- rhombohedral Al1 In1 O6 Zn3 (space group R3m): revPBE hole mass (harmonic mean over directions) 0.781 m_e
- rhombohedral C1 Cs4 Pb1 Te1 (space group R3m): WC hole mass (harmonic mean over directions) 3.425 m_e
- monoclinic Ge3 Ni4 Si1 (space group Pm), +3% biaxial strain in the (010) plane, other dimensions held: DFT-PBE density of states within about 0.2 eV of the Fermi level 0.363 states/eV per atom, mean in-plane stress, positive in tension 7.711 GPa
- orthorhombic Bi2 O6 W1 (space group Cmce), -1% uniaxial strain along [001]: DFT-PBEsol longest distance from O to its first shell of neighbours 2.361 Å, mean transverse strain 0.419 %
- hexagonal Al1 Be3 Bi2 P1 (space group P-6m2), at 8 GPa: RPBE computed band gap 0.00 eV
- SnGe (space group Fmmm), +2.4% shear strain between [100] and [010]: DFT-PBEsol density of states within about 0.2 eV of the Fermi level 0.382 states/eV per atom, mean Fermi velocity 9.050 10⁵ m/s
- tetragonal Cd1 S4 Sc2 (space group I-4): PET-MAD-S 1.6 (machine-learned potential) volume 26.8 Å³/atom
- AlSc4N5 (space group R-3m): PET-OMAD-S (machine-learned potential) volume 10.6 Å³/atom
- cubic Ba1 Fe2 La1 O6 (space group Fm-3m), -3% uniaxial strain along [111], other dimensions held: DFT-PBEsol mean distance to the nearest neighbour 2.058 Å, shortest distance from La to its first shell of neighbours 2.668 Å, longest distance from La to its first shell of neighbours 2.722 Å
- Li3Pt (space group Fm-3m): PET-MAD-S 1.6 (machine-learned potential) lowest optical phonon at the zone centre (negative if imaginary) 202.4 cm⁻¹
- trigonal Al2 C2 Cr3 Ti1 (space group P3m1), -2.4% uniaxial strain along [11-20]: PET-OMAD-S (machine-learned potential) energy relative to the unstrained cell 5.573 meV/atom, uniaxial stress, positive in tension -6.794 GPa
- fluorite-type CoSi2: DFT (LDA) density of states within about 0.2 eV of the Fermi level 0.330 states/eV per atom, mean Fermi velocity 7.755 10⁵ m/s
- tetragonal Bi1 K1 O6 Sn2 (space group P4/mmm): DFT-PBE computed band gap 1.72 eV
- gamma-CuBr, started as I-4m2: PBE+D3(BJ) formation energy -0.32 eV/atom; vs observed: formation enthalpy = -104.6 kJ/mol (sphalerite)
- tetragonal Ag2 Si2 Sr1 (space group I4/mmm): PBE+D3(BJ) density of states within about 0.2 eV of the Fermi level 0.292 states/eV per atom
- monoclinic O2 Si1 (space group C2/c): DFT-PBEsol (remark: doubtful) hole mass (harmonic mean over directions) 2.570 m_e